Compound & System & Theory & Remark & QCC C_Q for In-115 [MHz] \\
\hline
glassy InGaZnO4 & In atom (bonded to 6 O at 2.09 to 2.35 Å), defect-free, quenched sample 8 & r2SCAN with semicore states & such values missed their lab check, which had only other elements; a learned potential made the glass & 162 \\